We ran r2SCAN+rVV10//rev-vdW-DF2 on the reaction SiBr2Cl2* → SiBr2Cl* + Cl* on Si-terminated C49-TiSi2(021) (axes a < c < b) (remark: the same calculation in rev-vdW-DF2 missed its lab check) and found that its activation energy (Ea) relative to the adsorbed reactant state is 0.69 eV and its transition-state energy referenced to the vapor-phase reactant is 0.27 eV.